Computed values

- V4NiPt5 (space group #123): r²SCAN Bader volume averaged over V sites 9.7 Å^3, Bader volume averaged over Ni sites 10.5 Å^3, Bader volume averaged over Pt sites 18.0 Å^3
- NiNSe (space group #14): r2SCAN+rVV10 Bader volume averaged over Ni sites 11.1 Å^3, Bader volume averaged over N sites 17.0 Å^3, Bader volume averaged over Se sites 23.9 Å^3
- Ca2NiSn8 (space group #123): r²SCAN Bader volume averaged over Ca sites 14.2 Å^3, Bader volume averaged over Ni sites 15.5 Å^3, Bader volume averaged over Sn sites 28.7 Å^3
- AlPO4 (space group #180): r²SCAN Bader volume averaged over Al sites 3.5 Å^3, Bader volume averaged over P sites 2.6 Å^3, Bader volume averaged over O sites 19.7 Å^3
- Na2Cu7O2(SeO3)4Cl4 (space group #2): r2SCAN+U Bader volume averaged over Na sites 8.4 Å^3, Bader volume averaged over Cu sites 11.0 Å^3, Bader volume averaged over Se sites 16.6 Å^3, Bader volume averaged over Cl sites 28.5 Å^3, Bader volume averaged over O sites 14.3 Å^3
- LaScMgGa (space group #216): r²SCAN Bader volume averaged over La sites 26.4 Å^3, Bader volume averaged over Sc sites 15.9 Å^3, Bader volume averaged over Mg sites 20.1 Å^3, Bader volume averaged over Ga sites 35.0 Å^3
- UCuSn (space group P63/mmc): r²SCAN Bader volume averaged over U sites 23.6 Å^3, Bader volume averaged over Cu sites 17.5 Å^3, Bader volume averaged over Sn sites 27.2 Å^3
- Mn3PtTe8 (space group #166): r2SCAN+rVV10 Bader volume averaged over Mn sites 12.3 Å^3, Bader volume averaged over Pt sites 20.0 Å^3, Bader volume averaged over Te sites 33.4 Å^3
- FeAl2(PO4)3 (space group #1): r2SCAN+U Bader volume averaged over Fe sites 9.9 Å^3, Bader volume averaged over Al sites 3.5 Å^3, Bader volume averaged over P sites 2.7 Å^3, Bader volume averaged over O sites 19.2 Å^3
- Ti3V3C (space group #227): r²SCAN Bader volume averaged over Ti sites 11.2 Å^3, Bader volume averaged over V sites 16.1 Å^3, Bader volume averaged over C sites 14.3 Å^3
- TiNbAl (space group P63/mmc): r²SCAN Bader volume averaged over Ti sites 12.1 Å^3, Bader volume averaged over Nb sites 19.3 Å^3, Bader volume averaged over Al sites 18.7 Å^3
- LaIn3Bi2 (space group C2/c): r2SCAN+rVV10 Bader volume averaged over La sites 24.9 Å^3, Bader volume averaged over In sites 26.9 Å^3, Bader volume averaged over Bi sites 34.0 Å^3
- Ba2AgO (space group #14): r2SCAN+rVV10 Bader volume averaged over Ba sites 29.6 Å^3, Bader volume averaged over Ag sites 42.3 Å^3, Bader volume averaged over O sites 17.8 Å^3
- RbYbO2 (space group #166): r²SCAN Bader volume averaged over Rb sites 22.3 Å^3, Bader volume averaged over Yb sites 12.7 Å^3, Bader volume averaged over O sites 15.3 Å^3
- HfAl2 (space group #141): r²SCAN Bader volume averaged over Hf sites 17.1 Å^3, Bader volume averaged over Al sites 17.6 Å^3
- Y2MgS3 (space group #139): r²SCAN Bader volume averaged over Y sites 15.2 Å^3, Bader volume averaged over Mg sites 6.0 Å^3, Bader volume averaged over S sites 28.2 Å^3